| Compound | Space group | Case | Functional | Energy relative to the unstrained structure [meV per atom] | Stress along the uniaxial loading direction (positive for tension) [GPa] |
|---|---|---|---|---|---|
| InAlN2 | P3m1 | uniaxial [0001] strain of +1.5%, laterally clamped | PET-MAD-S 1.6 (machine-learned potential) | 3.067 | 4.997 |